DFT results

1. Ti3MoPd2 (P-3m1): BEEF-vdW density of states within about 0.4 eV of the Fermi energy 1.046 states/eV per atom
2. Ba2BiSb3S8 (Cm, no. 8): PBEsol+D3 (remark: doubtful: it includes the strain energy of another functional's geometry) enthalpy of formation -0.95 eV atom⁻¹
3. TaMoSi3C5 (R3m, no. 160): PBEsol+DMFT largest local d moment surviving at long times in the paramagnet 0.141 Bohr magnetons, maximum short-time (τ = 0) d-shell moment 1.744 Bohr magnetons, quasiparticle mass enhancement 1.041
4. WSn3S4Te4 (P-6m2), on the lattice of WMo3S4Te4: rev-vdW-DF2 computed band gap 0.00 eV
5. TaW4MoN6 (P-6m2): PET-MAD-S 1.6 (machine-learned potential) c44 82.22 GPa, Poisson's ratio (Voigt–Reuss–Hill average) 0.328, speed of sound (longitudinal, polycrystalline) 5.651 km/s, vt (polycrystal) 2.859 km/s, elastic-constant Debye temperature TD 439.6 K
6. Hf2SnO (Cc, no. 9): GGA-PBEsol (remark: doubtful: it relaxed to a cell whose proportions differ from the given one's by over 8%) enthalpy of formation -1.42 eV atom⁻¹
7. PrRhNiPbSb (P4/nmm): WC magnetic moment 0.44 Bohr magnetons per atom
8. ordered NbS1.5Te0.5, two-dimensional (2D) nanosheet: HSEsol (remark: doubtful) E_vac − EF 5.99 eV
9. LaTaO4 (Pbca, no. 61), under biaxial strain of +2.4% in the (001) plane: DFT-LDA hole effective mass mh* harmonically averaged over directions 0.981 mₑ
10. WIr (Cmmm), +3% shear strain between [001] and [100]: HSE06 hybrid DFT computed band gap 0.00 eV
11. CuMg3O4 (R-3m, no. 166): HSE06 hybrid DFT magnetic moment 0.12 Bohr magnetons per atom
12. SrZrTeO6 (P312, no. 149): GGA-PBEsol cell volume per atom 14.8 Å3/atom